Computed values

Q: What does PET-OMAD-S (machine-learned potential) give for the (11-20) surface of InB2P2As (P3m1) (7.0 Å film)?
A: The surface energy is 0.61 J/m².

Q: What does MACE-MPA-0 (machine-learned potential) give for the (100) tetragonal ZrPd2Al5 surface (I4/mmm) (d_slab = 4.1 Å)?
A: The surface energy is 1.51 J/m².

Q: What does r²SCAN+SOC give for the (010) monoclinic Pb3SnS4 surface (C2/m) (d_slab = 8.3 Å) (remark: doubtful: it includes the strain energy of another functional's geometry)?
A: The surface energy is 0.19 J/m².

Q: What does HSE06 hybrid DFT give for the (110) tetragonal HfZr5In4 surface (P4/mmm) (d_slab = 6.6 Å) (remark: doubtful: it includes the strain energy of another functional's geometry)?
A: The surface energy is 1.52 J/m².